r2SCAN+rVV10 predicts that amorphous Si–La–O–N (39.6 at.% Si, 3 at.% La, 4.6 at.% O and 52.8 at.% N) (remark: a learned potential made the glass) has a density of 3.386 g/cm³, a Young's modulus of 232 GPa, a mean coordination of the cations of 4.27, a mean bond length of 1.849 Å and a formation energy of -1.28 eV/atom.
r2SCAN+rVV10 gives amorphous B–Y–P–O (25.7 at.% B, 6.4 at.% Y, 5.7 at.% P and 62.3 at.% O) (remark: a learned potential made the glass) a density of 2.774 g/cm³, a Young's modulus of 54.0 GPa, a mean coordination of the cations of 3.89, a mean bond length of 1.687 Å and a formation energy of -2.75 eV/atom.
r2SCAN+rVV10 predicts that amorphous Si–K–Mg–O (26.7 at.% Si, 10.2 at.% K, 2.4 at.% Mg and 60.8 at.% O) (remark: a learned potential made the glass) has a density of 2.307 g/cm³, a Young's modulus of 48.0 GPa, a mean coordination of the cations of 4.77, a mean bond length of 2.123 Å and a formation energy of -2.88 eV/atom.
a learned potential gives amorphous Si20Ge12S68 a density of 1.773 g/cm³, a number density of 29.54 atoms/nm³ and a mean coordination of 2.655.
r²SCAN predicts that amorphous Si–P–O (22.2 at.% Si, 9.5 at.% P and 68.3 at.% O) (remark: a learned potential made the glass) has a static dielectric constant of 4.37.
r2SCAN with HSE06's shift predicts that amorphous Ga24Ge14Se62 (remark: a learned potential made the glass; this method failed a lab check: Tauc gap, between like materials) has a calculated Tauc gap of 1.58 eV.
HSE predicts that amorphous Si–Y–Al–O (18.2 at.% Si, 13.1 at.% Y, 5.1 at.% Al and 63.6 at.% O) (remark: a learned potential made the glass) has a calculated gap with tail states of 5.74 eV.
r2SCAN with HSE06's shift gives amorphous GaTeS (atomic ratio Ga:Te:S = 8:56:36) (remark: a learned potential made the glass) a refractive index at 1550 nm of 4.019.
r²SCAN predicts that amorphous Si–K–Na–O (22.2 at.% Si, 13.3 at.% K, 8.9 at.% Na and 55.6 at.% O) (remark: a learned potential made the glass) has a static dielectric constant of 6.05.
r2SCAN+rVV10 gives amorphous SiB<sub>3.6</sub>C<sub>12</sub>N<sub>3.4</sub> (3.048 g/cc) (remark: a learned potential made the glass) a Young's modulus of 486 GPa, a mean coordination of 3.62, a mean bond length of 1.553 Å, a formation energy of 0.179 eV/atom and a pressure of 11 GPa.
a learned potential predicts that amorphous Ge26Te74 has a density of 5.307 g/cm³, a number density of 28.21 atoms/nm³ and a mean coordination of 2.665.
r2SCAN+rVV10 predicts that amorphous La–Hf–Pb–O (19.8 at.% La, 11.1 at.% Hf, 8.7 at.% Pb and 60.5 at.% O) (remark: a learned potential made the glass) has a density of 7.499 g/cm³, a Young's modulus of 78.0 GPa, a mean coordination of the cations of 5.85, a mean bond length of 2.340 Å and a formation energy of -3.27 eV/atom.